Calculated properties

Zn2In2Al7P9 [Imm2] | r²SCAN+rVV10 | cell volume per atom: 21.4 Å³/atom
Cu2Pa4O11 [C2/c] | r²SCAN | cell volume per atom: 15.9 Å³/atom
Ti4MoN5 [I4/m] | r²SCAN | cell volume per atom: 9.6 Å³/atom
Co5Ni3 [Cmmm] | r²SCAN | cell volume per atom: 10.7 Å³/atom
Be3SiPS2Cl3 [Pna2_1] | r²SCAN+rVV10 | cell volume per atom: 18.2 Å³/atom
MgMnAl4Te8 [P-4] | r²SCAN | cell volume per atom: 32.5 Å³/atom
Pt2HfS4 [C2/m] | r²SCAN+rVV10 | cell volume per atom: 21.7 Å³/atom
Mn12P23S [P1] | r²SCAN | cell volume per atom: 13.6 Å³/atom